[r2SCAN meta-GGA] Hf [P63/mmc], Mo diffusion by exchange with a vacancy, Hf-site substitutional–vacancy pair, vacancy also on the Hf site: magnetic moment of Mo at the transition state = 0 μB, saddle-point relaxation volume = -15.7 Å^3, shortest Mo–Hf separation in the transition-state geometry = 2.57 Å